First-principles data

| formula | symmetry | system | theory | remark | result |
|---|---|---|---|---|---|
| monoclinic As3Ga7P2Sb2 | Cm | - | PET-MAD-S 1.6+D3(BJ) (machine-learned potential) | - | wavenumber of the lowest-lying optical phonon at the Brillouin zone centre (negative if imaginary) 48.08 cm⁻¹ |
| tetragonal B4CrMoNb4 | P4/m | - | PET-OMat-S (machine-learned potential) | - | wavenumber of the lowest-lying optical phonon at the Brillouin zone centre (negative if imaginary) 157.8 cm⁻¹ |
| orthorhombic BiCsO5Sr2 | Immm | on the lattice of RbSr2BiO5 | LMBJ | - | average electron effective mass 0.85 m_e |
| hexagonal CoSSeTi3Zr3 | P-6 | - | HSE06 | - | bulk modulus B 150 GPa |
| D022 Pt3V | I4/mmm | - | PET-OMat-S (machine-learned potential) | - | elastic stiffness coefficient c44 131.7 GPa; ν_VRH 0.323; longitudinal sound velocity vl (polycrystalline) 4.567 km/s; polycrystalline transverse sound velocity 2.337 km/s; Debye temperature (elastic) 316.6 K |
| cubic SeTe | Fm-3m | - | PBEsol | - | mass per unit volume 6.573 g/cm3; mean nearest-neighbour distance 2.966 angstrom; unit cell dimension a 5.932 angstrom; shortest Te–X distance (X any atom) 2.966 angstrom |
| hexagonal Al3Hf2Zr2 | P6/mmm | - | PBEsol | - | computed band gap 0.00 eV |
| YbSb2O4I | P4/mmm | - | r2SCAN | - | volume 16.6 Å3/atom |
| triclinic C12H10CuN12 | P-1 | +0.75% biaxial strain in the (001) plane | PBE0-1/3 | - | max. atomic spin moment ms 0.786 Bohr magnetons |
| hexagonal Co5Rh | P-62m | - | LDA | - | magnetic moment 1.46 Bohr magnetons per atom |
| monoclinic HfO4Zr | Pc | - | PBEsol | - | computed Eg^dir 4.141 eV |
| trigonal CZr6 | P-31m | - | r2SCAN | - | average DOS within approximately ±0.2 eV of the Fermi level 0.768 states/eV per atom |
| orthorhombic NbRb3Se3Te | Cmc21 | Cm order with 40% unlike pairs | HSE06 | - | volume 39.0 Å3/atom |
| triclinic C5H10N10S2 | P-1 | - | r2SCAN+D3(BJ) | - | heat of formation 0.18 eV atom⁻¹ |
| hexagonal GdIn3Pd2 | P6/mmm | - | PBEsol | without LO-TO splitting | maximum zone-center phonon frequency (no LO-TO splitting) 244 cm⁻¹ |
| cubic H3HgK | Pm-3m | - | vdW-DF3-opt2 | - | bulk modulus B 45 GPa |